CaCdO2 [R-3m]
functional: r2SCAN
lowest ω_opt(Γ) (< 0 if imaginary): 133.6 1/cm
average high-frequency dielectric constant: 4.260
phonon thermal conductivity κ_ph in the plane normal to c at 300 K: 10.00 W/mK
zero-frequency electronic refractive index (directional average): 2.064
Δn (n_e − n_o): -0.041

Sn4SiGe5 [R3m], at 0.5 GPa
functional: PET-OMAD-S (machine-learned potential)
atomic volume: 26.7 Å^3/atom

Al3InN3As [Pm, #6], under 8 GPa
functional: r2SCAN
atomic volume: 13.4 Å^3/atom

Ba3HfZr2O9 [P-3m1], +3.38% shear strain between [0001] and [11-20]
functional: PBEsol
lowest ω_opt(Γ) (< 0 if imaginary): 68.48 1/cm

Ta4CoP [I422]
functional: r2SCAN
atomic volume: 15.3 Å^3/atom

3R-NbS2 [R3m], +1% biaxial strain in the (0001) plane, other dimensions held
functional: HSE06+D3(BJ)
lowest ω_opt(Γ) (< 0 if imaginary): 232.8 1/cm

ordered LiBr0.2I0.8 [I4/mmm, #139]
functional: PBEsol
atomic volume: 24.7 Å^3/atom

InScTi2Ag2 [I4mm]
functional: PBEsol
E_f: -0.10 eV atom⁻¹

Rh3HfTi2 [P4/mmm, #123]
functional: LDA
remark: doubtful: it includes the strain energy of another functional's geometry
E_f: -0.77 eV atom⁻¹

RuW4Ta2 [R-3m, #166]
functional: r2SCAN+SOC
E_f: -0.11 eV atom⁻¹

Cd2SbI [I-42d, #122]
functional: r2SCAN+SOC
atomic volume: 38.1 Å^3/atom

ordered GaAs0.8Sb0.2 [R3m, #160], under 3 GPa
functional: PBEsol
lowest ω_opt(Γ) (< 0 if imaginary): 35.55 1/cm